First-principles data

| Formula | Space group | System | Functional | ΔE vs. P2 order [meV per atom] |
|---|---|---|---|---|
| triclinic GaSiGe$_2$ | P1 | P1 configuration, 62% heteroatomic pairs | LDA | -1.915 |